DFT results

BaPdZn11 (C2/m); DFT-r2SCAN; number of 5p electrons per barium atom in filled states: 6.0; occupied Ba 5p band center relative to the Fermi level: -13.20 eV; number of 4d electrons per palladium atom in filled states: 9.6; occupied Pd 4d band center relative to the Fermi level: -3.42 eV; number of 3d electrons per zinc atom in filled states: 10; occupied Zn 3d band center relative to the Fermi level: -7.58 eV
Sc6NpO12 (R-3); r2SCAN+U; number of 2p electrons per oxygen atom in filled states: 4.8; band center ε_2p − E_VBM of occupied O states: -2.01 eV